Calculated properties

1. orthorhombic Ga4 Ir1 Rh2 in Cmmm: r²SCAN distance between the nearest rhodium and gallium atoms 2.56 angstrom, distance between the nearest iridium and gallium atoms 2.58 angstrom
2. orthorhombic Ge1 Ir5 Ti2 in Pbam: r²SCAN distance between the nearest iridium and germanium atoms 2.55 angstrom, distance between the nearest titanium and iridium atoms 2.65 angstrom
3. Sc3Ir2 in P-3m1: r²SCAN distance between the nearest scandium and iridium atoms 2.75 angstrom
4. cubic Ba2 In1 O6 Pa1 in Fm-3m: r²SCAN distance between the nearest indium and oxygen atoms 2.16 angstrom, distance between the nearest protactinium and oxygen atoms 2.16 angstrom, distance between the nearest barium and oxygen atoms 3.05 angstrom
5. monoclinic Fe2 O5 Pd1 in C2/c: r2SCAN+U distance between the nearest iron and oxygen atoms 1.89 angstrom, distance between the nearest palladium and oxygen atoms 1.98 angstrom
6. monoclinic Cd2 K3 O6 Pt1 in C2/m: r²SCAN distance between the nearest platinum and oxygen atoms 2.02 angstrom, distance between the nearest cadmium and oxygen atoms 2.33 angstrom, distance between the nearest potassium and oxygen atoms 2.61 angstrom
7. Ho(SO4)F in Pnma: r²SCAN distance between the nearest sulfur and oxygen atoms 1.45 angstrom, distance between the nearest holmium and fluorine atoms 2.17 angstrom
8. rhombohedral Ac1 Ir1 O6 Ra2 in R-3: r²SCAN distance between the nearest iridium and oxygen atoms 1.97 angstrom, distance between the nearest actinium and oxygen atoms 2.42 angstrom, distance between the nearest radium and oxygen atoms 2.99 angstrom
9. monoclinic Na2 O26 Pd1 S8 in P2_1/c: r²SCAN distance between the nearest sulfur and oxygen atoms 1.41 angstrom, distance between the nearest palladium and oxygen atoms 2.01 angstrom, distance between the nearest sodium and oxygen atoms 2.38 angstrom
10. rhombohedral Au3 Ti2 Zn3 in R3m: r²SCAN distance between the nearest gold and zinc atoms 2.65 angstrom, distance between the nearest titanium and gold atoms 2.66 angstrom, shortest Zn–Zn distance 2.73 angstrom
11. monoclinic Ge4 La3 Pt2 in C2/m: r²SCAN distance between the nearest platinum and germanium atoms 2.48 angstrom, distance between the nearest lanthanum and germanium atoms 3.14 angstrom
12. tetragonal Rh5 Si2 Sn1 Y2 in P4/mbm: r²SCAN distance between the nearest rhodium and silicon atoms 2.41 angstrom, distance between the nearest yttrium and silicon atoms 2.80 angstrom, distance between the nearest rhodium and tin atoms 2.84 angstrom
13. monoclinic K4 S14 Ti3 in C2/c: r²SCAN shortest S–S distance 2.07 angstrom, distance between the nearest titanium and sulfur atoms 2.29 angstrom, distance between the nearest potassium and sulfur atoms 3.14 angstrom
14. orthorhombic Br1 I2 K5 O1 in Immm: r2SCAN+rVV10 distance between the nearest potassium and oxygen atoms 2.55 angstrom, distance between the nearest potassium and iodine atoms 3.47 angstrom, distance between the nearest potassium and bromine atoms 3.69 angstrom
15. triclinic Ag1 Br6 Se2 in P-1: r2SCAN+rVV10 distance between the nearest selenium and bromine atoms 2.32 angstrom, distance between the nearest silver and bromine atoms 2.60 angstrom
16. trigonal Hg1 Mn1 O6 Po1 in P312: r²SCAN distance between the nearest manganese and oxygen atoms 1.90 angstrom, distance between the nearest polonium and oxygen atoms 2.06 angstrom, distance between the nearest mercury and oxygen atoms 2.38 angstrom
17. tetragonal Mg1 Mo1 N4 Zn2 in I-42m: r²SCAN distance between the nearest molybdenum and nitrogen atoms 1.86 angstrom, distance between the nearest zinc and nitrogen atoms 2.03 angstrom, distance between the nearest magnesium and nitrogen atoms 2.09 angstrom
18. rhombohedral Ag7 Cu1 F12 in R-3: r²SCAN distance between the nearest copper and fluorine atoms 1.92 angstrom, distance between the nearest silver and fluorine atoms 2.14 angstrom
19. orthorhombic B2 Cr1 Fe1 in Pmc2_1: r²SCAN shortest B–B distance 1.79 angstrom, distance between the nearest chromium and boron atoms 2.16 angstrom, distance between the nearest iron and boron atoms 2.16 angstrom
20. Ni2Ga2Al in P-3m1: r²SCAN distance between the nearest nickel and gallium atoms 2.41 angstrom, distance between the nearest nickel and aluminum atoms 2.42 angstrom
21. tetragonal Ru5 Sc2 Si2 Zr1 in P4/mbm: r²SCAN distance between the nearest ruthenium and silicon atoms 2.34 angstrom, distance between the nearest zirconium and ruthenium atoms 2.72 angstrom, distance between the nearest scandium and silicon atoms 2.79 angstrom
22. C14H22O4 in P-1: r2SCAN+rVV10 distance between the nearest hydrogen and oxygen atoms 0.99 angstrom, distance between the nearest carbon and hydrogen atoms 1.08 angstrom, distance between the nearest carbon and oxygen atoms 1.23 angstrom
23. tetragonal Ag1 B1 Pd2 Pt1 in P4/mmm: r²SCAN distance between the nearest platinum and boron atoms 2.06 angstrom, distance between the nearest palladium and boron atoms 2.10 angstrom, distance between the nearest palladium and silver atoms 2.94 angstrom
24. C38H30N2O2 in P-1: r2SCAN+rVV10 distance between the nearest hydrogen and oxygen atoms 0.98 angstrom, distance between the nearest carbon and hydrogen atoms 1.08 angstrom, shortest N–N distance 1.26 angstrom, shortest C–C distance 1.38 angstrom, distance between the nearest carbon and oxygen atoms 1.43 angstrom